Calculated properties

Within DFT (PBEsol), Ag2InGaSSe3 (P1) is found to have a Voigt–Reuss–Hill shear modulus of 16.50 GPa, an E_VRH of 44.84 GPa, a Γ-point frequency of the computational cell's topmost phonon branch of 319.6 1/cm, a mixing energy relative to Ag2In2SSe3 and Ag2Ga2SSe3 in the C2 structure of 0.868 meV atom⁻¹, a Voigt-Reuss-Hill Poisson ratio ν_VRH of 0.359 and a polycrystalline P-wave velocity of 3.658 km/s.